Simulation summary

According to r²SCAN, Fr2K4Zn2O5 (C2/m) has a mean Bader basin volume (Fr) of 39.0 Å³, a mean Bader basin volume (K) of 19.7 Å³, a mean Bader basin volume (Zn) of 14.4 Å³ and a mean Bader basin volume (O) of 18.6 Å³.